BaGe2NbN5 (P212121)
functional: r²SCAN
net spin moment: 0.00 Bohr magnetons per atom

RuCu3O4 (Cmmm, orthorhombic)
functional: r²SCAN
net spin moment: 0.00 Bohr magnetons per atom

Mo4Ga2O9 (P-3, trigonal)
functional: r2SCAN+U
net spin moment: 0.00 Bohr magnetons per atom

GaSi5 (P-6m2, hexagonal)
functional: r²SCAN
net spin moment: 0.00 Bohr magnetons per atom

TaMo2C2 (Cmc21)
functional: r²SCAN
net spin moment: 0.00 Bohr magnetons per atom

ZnNdFrPo3 (Cmcm, orthorhombic)
functional: r2SCAN+rVV10
remark: 4f moments left out
net spin moment: 0.00 Bohr magnetons per atom

Zr4Y4O5N4I6 (P-4m2, tetragonal)
functional: r2SCAN+rVV10
net spin moment: 0.00 Bohr magnetons per atom

Ta3Ru4Ge (Im-3m)
functional: PBEsol
net spin moment: 0.00 Bohr magnetons per atom